Calculated properties

La2Pt3Al4Sn [P-4m2], neutral Al-on-Pt antisite defect (4-fold site), 30-atom host supercell
functional: r2SCAN meta-GGA
average outward movement of the atoms coordinating the defect site: 0.159 Å
maximum host-atom displacement Δr_max: 0.173 Å

NaGdSe2 [R-3m], S substitutional on Se, with 12.5% sulfur
functional: r2SCAN meta-GGA
net spin magnetization integrated over the cell: 28 μ_B
largest local magnetic moment (spin contribution): 7.019 μ_B